| crystal | symmetry | system | theory | remark | mean B–N distance (defect B to 2 N neighbours) [Å] |
|---|---|---|---|---|---|
| wurtzite GaN | P63mc | As on N's site next to B on Ga's site, charge +4, C1 symmetry | RPBE at r2SCAN's lattice | further local modes may be missing | 1.458 |